Calculated properties

crystal; case; method; remark; ruthenium 3d5/2 electron binding energy below the Fermi level after calibration against a single experimental peak [eV]; XPS chemical shift of Ru 3d5/2 from the substrate component [eV]; initial-state contribution to the substrate-referenced ruthenium 3d5/2 binding-energy shift [eV]; screening component of the substrate-referenced ruthenium 3d5/2 binding-energy shift [eV]
clean Ru(0001); "surface Ru atom (bonded to 9 Ru, and to Cl of the adsorbate; level with the adsorbate-free surface's top heavy atom; one of 6 alike) beside the adsorbed product of the step TiCl3* → TiCl2* + Cl* (earlier: TiCl4 dissociates at its bond to Cl), coverage 0.99 per nm²"; r2SCAN ΔSCF on r2SCAN+rVV10 geometries; "its lab check passed, but had no case like this; the product may have lower forms"; 279.72; -0.27; -0.21; -0.06